When monoclinic Ni₂Pt₂TiSi₃ in No. 3 is calculated with DFT (r2SCAN) (remark: doubtful: the cell and its end members may not have kept one structure), the energy of mixing from Ni4TiSi3 and Pt4TiSi3 in the Cmm2 structure is 29.24 meV/atom.